DFT results

Within RPBE//rev-vdW-DF2, the reaction SiH2OCH3* → CH3O* + SiH2* on Si-terminated HfSi(210) (axes b < c < a) is found to have a barrier height from the adsorbed reactant to the transition state of 0.46 eV.
(chd)Ir* -> (cyclo[CH2CHCHCHCHCH])Ir* + H* on iridium(100) (chd: 1,3-cyclohexadiene) was studied in rev-vdW-DF2 (remark: this method missed its lab check), where its barrier height from the adsorbed reactant to the transition state equals 0.44 eV.